(11-20)-oriented NiCu3 surface (space group P-6m2, no. 187), 3.7 Å thin film
functional: hybrid DFT (HSE06)
remark: doubtful: it includes the strain energy of another functional's geometry
surface formation energy: 1.4 J/m2

VCoSi (space group R-3m), (11-20) surface, 7.5 Å film
functional: SevenNet-0 (machine-learned potential)
surface formation energy: 1.9 J/m2

(1 0 0)-oriented Ti4NbN4 surface (space group I4/m, no. 87), 10.0 Å thin film
functional: HSE03
remark: doubtful: it includes the strain energy of another functional's geometry
surface formation energy: 2.4 J/m2

(1 1 0)-oriented La4Sc surface (space group I4/mmm, no. 139), 10.2 Å thin film
functional: hybrid DFT (HSE06)
remark: doubtful: it includes the strain energy of another functional's geometry
surface formation energy: 0.8 J/m2